Hf8C3As2N3 [P-3m1] was studied in LDA, where its density of states within about 0.4 eV of the Fermi energy equals 0.261 states/eV per atom.